Simulation summary

AuO2Cl in C2/c by r2SCAN+rVV10 -> hull distance 186 meV/atom, cohesive energy of the solid 2.78 eV atom⁻¹, ρ 5.92 g/cm3, SOC-corrected formation energy -0.060 eV atom⁻¹
LiNpSb2O8 in Cmmm by DFT-r2SCAN -> hull distance 49 meV/atom, cohesive energy of the solid 4.94 eV atom⁻¹, ρ 6.78 g/cm3, SOC-corrected formation energy -2.151 eV atom⁻¹